First-principles data

r2SCAN+rVV10 predicts that a free-standing (011) film of 12 cation layers cut from polar orthorhombic (Pca21) Hf0.5Zr0.5O2 (polar axis c, Hf and Zr in alternate planes, with 3 H2O taken up on each face and 1 × (H⁺ taken off on the positive face and H⁺ added on the negative face) per 37 Å² cell) (remark: not checked against measurements) has a Δd_8,9/d_bulk (cation layers counted from the positive-polarization face) of 0.1 % and a Δd_10,11/d_bulk (cation layers counted from the positive-polarization face) of 1.0 %.